We ran HISS on an AgRb$_{2}$Se$_{4}$V(100) slab (Fddd, #70) (5.9 Å thick film) and found that its computed energy gap is 1.28 eV. When GeSc$_{4}$Te$_{3}$ (Cmmm, #65) is calculated with HSEsol, the N(E) within ~0.4 eV of E$_{F}$ is 0.389 states/eV per atom. When GeO$_{4}$Sn$_{3}$ (P1, #1) is calculated with r²SCANh, the computed energy gap is 2.43 eV. We ran r²SCAN on Be substituting for Cu in Cu (Fm-3m) (1.85% Be) and found that its lattice constant a is 3.571 Å, its average nearest-neighbor distance at the 12-coordinate dopant site is 2.493 Å and its relative change in mean atomic volume is -0.412 %. When Ba$_{2}$LaO$_{6}$Rh (Fm$\bar{3}$m, #225) is calculated with r²SCAN, the E$_{f}$ is -2.47 eV/atom. When Au at the Si position (next to 6 Co and 3 Ti) in CoSiTi (P$\bar{6}$2m, #189) (substitution level 1/9) is calculated with GGA-PBEsol, the N(E) within ~0.4 eV of E$_{F}$ is 0.740 states/eV per atom. When the (100) surface of Cd3SnSe4 (I-42m) (15.6 Å film) is calculated with GGA-PBEsol, the electron affinity χ is 4.92 eV. We ran optB86b-vdW on P at the N position (site 1 of 2) in CN$_{2}$Zr$_{3}$ (P$\bar{6}$m2, #187) (substitution level 1/12) (remark: doubtful: the average over energy may be far from the value at the Fermi level itself, and can even change the other way) and found that its N(E) within ~0.4 eV of E$_{F}$ is 0.282 states/eV per atom. When AlCo$_{3}$Hf$_{2}$ (P6$_{3}$/mmc, #194) is calculated with GGA-PBEsol, the B$_{0}$ is 187 GPa. When BNb$_{2}$ (Pnnm, #58) is calculated with GGA-PBEsol, the N(E) within ~0.4 eV of E$_{F}$ is 0.748 states/eV per atom. We ran HSE on Li at the Si position in D03 Fe$_{3}$Si (substitution level 1/8) and found that its N(E) within ~0.4 eV of E$_{F}$ is 0.399 states/eV per atom, its electron spin polarization in an energy window around E$_{F}$ is -42.87 % and its highest spin magnetic moment among all atomic sites is 3.083 μ_B. We ran TM on a neutral Ag-on-Mg antisite defect (site 2 of 3) in Ag$_{4}$LaMg$_{5}$ (P4/mmm, #123) (40-atom simulation cell) and found that its N(E) within ~0.4 eV of E$_{F}$ is 0.440 states/eV per atom. When Sc3CoIn2 (P4/mmm) is calculated with GGA-PBEsol, the E$_{f}$ is -0.47 eV/atom. We ran HSE on the (001) surface of EuH2 (Pnma) (3.5 Å film) (remark: doubtful: it includes the strain energy of another functional's geometry) and found that its γ$_{surf}$ is 0.67 J/m2. We ran GGA-PBEsol on a neutral Pd monovacancy (next to 12 Pd) in AlPd$_{7}$ (Fm$\bar{3}$m, #225) (32-atom simulation cell) and found that its N(E) within ~0.4 eV of E$_{F}$ is 1.125 states/eV per atom. When a neutral Sb monovacancy (site 1 of 2) in AsIn$_{2}$Sb (P1, #1) (32-atom host supercell, chemical potentials taken from the elemental phases) is calculated with WC (remark: doubtful: it includes the strain energy of another functional's geometry), the formation energy E$_{f}$ is 2.29 eV.